Calculated properties

Calculations on beta-MgAgSb [P4/nmm] with DFT (r2SCAN) yield a reflectivity for light of wavelength 450 nm of 55 %, a reflectivity for light of wavelength 550 nm of 47 %, a reflectivity for light of wavelength 633 nm of 49 % and a reflectivity for light of wavelength 650 nm of 48 %.

Calculations on Y6Ir5Pd [No. 71] with DFT (r2SCAN) yield a reflectivity for light of wavelength 450 nm of 33 %, a reflectivity for light of wavelength 550 nm of 50 %, a reflectivity for light of wavelength 633 nm of 63 % and a reflectivity for light of wavelength 650 nm of 64 %.

With DFT (r2SCAN), we obtain for Mg4HfPd15 [No. 123] a reflectivity for light of wavelength 450 nm of 62 %, a reflectivity for light of wavelength 550 nm of 56 %, a reflectivity for light of wavelength 633 nm of 52 % and a reflectivity for light of wavelength 650 nm of 51 %.

Calculations on La2Ir3Ge5 [No. 72] with DFT (r2SCAN) yield a reflectivity for light of wavelength 450 nm of 44 %, a reflectivity for light of wavelength 550 nm of 45 %, a reflectivity for light of wavelength 633 nm of 44 % and a reflectivity for light of wavelength 650 nm of 44 %.

With DFT (r2SCAN), we obtain for La2Sn5 [No. 65] a reflectivity for light of wavelength 450 nm of 62 %, a reflectivity for light of wavelength 550 nm of 61 %, a reflectivity for light of wavelength 633 nm of 66 % and a reflectivity for light of wavelength 650 nm of 66 %.

With DFT (r2SCAN), we obtain for ScHfPt4Al2 [No. 187] a reflectivity for light of wavelength 450 nm of 42 %, a reflectivity for light of wavelength 550 nm of 38 %, a reflectivity for light of wavelength 633 nm of 46 % and a reflectivity for light of wavelength 650 nm of 47 %.

With DFT (r2SCAN), we obtain for La2Au15Sn2 [R-3m] a reflectivity for light of wavelength 450 nm of 51 %, a reflectivity for light of wavelength 550 nm of 50 %, a reflectivity for light of wavelength 633 nm of 59 % and a reflectivity for light of wavelength 650 nm of 60 %.

With DFT (r2SCAN), we obtain for Ca2Zn2GeSi [No. 187] a reflectivity for light of wavelength 450 nm of 48 %, a reflectivity for light of wavelength 550 nm of 59 %, a reflectivity for light of wavelength 633 nm of 58 % and a reflectivity for light of wavelength 650 nm of 56 %.

With DFT (r2SCAN), we obtain for La2AuZn4Si3 [P-4m2] a reflectivity for light of wavelength 450 nm of 55 %, a reflectivity for light of wavelength 550 nm of 54 %, a reflectivity for light of wavelength 633 nm of 54 % and a reflectivity for light of wavelength 650 nm of 54 %.

With DFT (r2SCAN), we obtain for La2Au2In [P4/mbm] a reflectivity for light of wavelength 450 nm of 42 %, a reflectivity for light of wavelength 550 nm of 54 %, a reflectivity for light of wavelength 633 nm of 58 % and a reflectivity for light of wavelength 650 nm of 58 %.

Calculations on Li4MgPt2Zn [No. 115] with DFT (r2SCAN) yield a reflectivity for light of wavelength 450 nm of 57 %, a reflectivity for light of wavelength 550 nm of 72 %, a reflectivity for light of wavelength 633 nm of 72 % and a reflectivity for light of wavelength 650 nm of 73 %.

Calculations on Y2ScPd [No. 123] with DFT (r2SCAN) yield a reflectivity for light of wavelength 450 nm of 43 %, a reflectivity for light of wavelength 550 nm of 50 %, a reflectivity for light of wavelength 633 nm of 56 % and a reflectivity for light of wavelength 650 nm of 58 %.

Calculations on Au6Zn8Ge [No. 148] with DFT (r2SCAN) yield a reflectivity for light of wavelength 450 nm of 67 %, a reflectivity for light of wavelength 550 nm of 67 %, a reflectivity for light of wavelength 633 nm of 71 % and a reflectivity for light of wavelength 650 nm of 71 %.

With DFT (r2SCAN), we obtain for AgPd2Se3 [P-3m1] a reflectivity for light of wavelength 450 nm of 52 %, a reflectivity for light of wavelength 550 nm of 54 %, a reflectivity for light of wavelength 633 nm of 56 % and a reflectivity for light of wavelength 650 nm of 56 %.

With DFT (r2SCAN), we obtain for Nb2V2C3 [No. 12] a reflectivity for light of wavelength 450 nm of 50 %, a reflectivity for light of wavelength 550 nm of 51 %, a reflectivity for light of wavelength 633 nm of 55 % and a reflectivity for light of wavelength 650 nm of 56 %.

Calculations on Rb6HgO2 [No. 162] with r²SCAN+rVV10 yield a reflectivity for light of wavelength 450 nm of 7 %, a reflectivity for light of wavelength 550 nm of 18 %, a reflectivity for light of wavelength 633 nm of 17 % and a reflectivity for light of wavelength 650 nm of 18 %.

Calculations on ZnAl14Si [No. 38] with DFT (r2SCAN) yield a reflectivity for light of wavelength 450 nm of 91 %, a reflectivity for light of wavelength 550 nm of 91 %, a reflectivity for light of wavelength 633 nm of 91 % and a reflectivity for light of wavelength 650 nm of 91 %.

Calculations on La2Pd3PtGa4 [No. 115] with DFT (r2SCAN) yield a reflectivity for light of wavelength 450 nm of 45 %, a reflectivity for light of wavelength 550 nm of 58 %, a reflectivity for light of wavelength 633 nm of 61 % and a reflectivity for light of wavelength 650 nm of 62 %.

Calculations on La4BiAsSe2 [No. 10] with r²SCAN+rVV10 yield a reflectivity for light of wavelength 450 nm of 30 %, a reflectivity for light of wavelength 550 nm of 30 %, a reflectivity for light of wavelength 633 nm of 26 % and a reflectivity for light of wavelength 650 nm of 25 %.

With DFT (r2SCAN), we obtain for Zr2Au6Al [No. 12] a reflectivity for light of wavelength 450 nm of 51 %, a reflectivity for light of wavelength 550 nm of 52 %, a reflectivity for light of wavelength 633 nm of 52 % and a reflectivity for light of wavelength 650 nm of 52 %.

With DFT (r2SCAN), we obtain for La3Rh2Zn2Si4 [No. 71] a reflectivity for light of wavelength 450 nm of 49 %, a reflectivity for light of wavelength 550 nm of 52 %, a reflectivity for light of wavelength 633 nm of 48 % and a reflectivity for light of wavelength 650 nm of 47 %.

Calculations on Zr4CN3 [No. 221] with DFT (r2SCAN) yield a reflectivity for light of wavelength 450 nm of 11 %, a reflectivity for light of wavelength 550 nm of 77 %, a reflectivity for light of wavelength 633 nm of 85 % and a reflectivity for light of wavelength 650 nm of 85 %.

Calculations on inverse Heusler Mn2CoSi with DFT (r2SCAN) yield a reflectivity for light of wavelength 450 nm of 56 %, a reflectivity for light of wavelength 550 nm of 50 %, a reflectivity for light of wavelength 633 nm of 49 % and a reflectivity for light of wavelength 650 nm of 49 %.

With DFT (r2SCAN), we obtain for Ba2Pt4CuGe3 [No. 115] a reflectivity for light of wavelength 450 nm of 40 %, a reflectivity for light of wavelength 550 nm of 48 %, a reflectivity for light of wavelength 633 nm of 49 % and a reflectivity for light of wavelength 650 nm of 51 %.

Calculations on Y8Ru3Pt2 [Cmmm] with DFT (r2SCAN) yield a reflectivity for light of wavelength 450 nm of 48 %, a reflectivity for light of wavelength 550 nm of 51 %, a reflectivity for light of wavelength 633 nm of 50 % and a reflectivity for light of wavelength 650 nm of 49 %.

Calculations on TaNi2Sb2 [Pnma] with r²SCAN+rVV10 yield a reflectivity for light of wavelength 450 nm of 51 %, a reflectivity for light of wavelength 550 nm of 51 %, a reflectivity for light of wavelength 633 nm of 45 % and a reflectivity for light of wavelength 650 nm of 46 %.

Calculations on Sr2Pd4AlSn3 [No. 115] with DFT (r2SCAN) yield a reflectivity for light of wavelength 450 nm of 49 %, a reflectivity for light of wavelength 550 nm of 68 %, a reflectivity for light of wavelength 633 nm of 70 % and a reflectivity for light of wavelength 650 nm of 68 %.

With DFT (r2SCAN), we obtain for CaLaNi4In2 [No. 25] a reflectivity for light of wavelength 450 nm of 53 %, a reflectivity for light of wavelength 550 nm of 53 %, a reflectivity for light of wavelength 633 nm of 57 % and a reflectivity for light of wavelength 650 nm of 58 %.

With DFT (r2SCAN), we obtain for UPuRuPd [F-43m] a reflectivity for light of wavelength 450 nm of 64 %, a reflectivity for light of wavelength 550 nm of 64 %, a reflectivity for light of wavelength 633 nm of 66 % and a reflectivity for light of wavelength 650 nm of 66 %.

Calculations on Zr6GaSn2 [No. 189] with DFT (r2SCAN) yield a reflectivity for light of wavelength 450 nm of 44 %, a reflectivity for light of wavelength 550 nm of 40 %, a reflectivity for light of wavelength 633 nm of 57 % and a reflectivity for light of wavelength 650 nm of 59 %.

Calculations on Cu3SnSe3S [No. 8] with DFT (r2SCAN) yield a reflectivity for light of wavelength 450 nm of 22 %, a reflectivity for light of wavelength 550 nm of 22 %, a reflectivity for light of wavelength 633 nm of 23 % and a reflectivity for light of wavelength 650 nm of 23 %.

With r²SCAN+rVV10, we obtain for La3SbPN [No. 11] a reflectivity for light of wavelength 450 nm of 34 %, a reflectivity for light of wavelength 550 nm of 34 %, a reflectivity for light of wavelength 633 nm of 34 % and a reflectivity for light of wavelength 650 nm of 34 %.